DFT results

According to LAK on r2SCAN geometries, an O atom (bonded to 2 In and 2 Ga; 2.52 Å from the defect) at an O vacancy holding two H (charge 0; as two H on metals; the missing O was bonded to 2 In and 2 Ga; nearest metals In at 1.9 Å, Ga at 2.1 Å, In at 2.1 Å, Ga at 2.9 Å and Ga at 3.4 Å) in amorphous InGaO_x (In/Ga = 2/1) (remark: such values missed their lab check; a learned potential made the glass; includes a lasting rearrangement of the glass) has a ¹⁷O quadrupole coupling constant (C_Q) of 0.73 MHz.

At the HSE06 on r2SCAN geometries level, an O atom (bonded to 2 Ga and 1 Zn; 3.08 Å from the defect) at an O vacancy holding one H (charge +1; as H on metal; the missing O was bonded to 3 Ga; nearest metals Ga at 1.7 Å, Ga at 2.3 Å, Ga at 2.5 Å, Ga at 2.9 Å and Ga at 3.3 Å) in amorphous GaZnO_x (Ga/Zn = 5/1) (remark: such values missed their lab check; a learned potential made the glass) shows a ¹⁷O quadrupole coupling constant (C_Q) of 6.20 MHz.